Simulation summary

[r2SCAN molecular dynamics] aminated monoclinic HfO2(001), with 3.8 bridging NH2 and 3.8 bridging OH per nm², then modified (added HF: 0.9 per nm²), recoil ejection of Hf(NH3) from the surface, outward-normal kick to the whole Hf(NH3) group, 5 Hf-O and 1 Hf-F bonds to the surface, Hf 2.72 Å below the highest atom, 1.06 nm² cell, 0 K (remark: not checked against measurements): outward kinetic energy left to the HfFO(NH3)(OH) once it has escaped (estimated after a recoil of 21.07 eV) = 4.62 eV, outward kinetic energy left to the HfFO(NH3)(OH) once it has escaped (estimated after a recoil of 35.12 eV) = 19.87 eV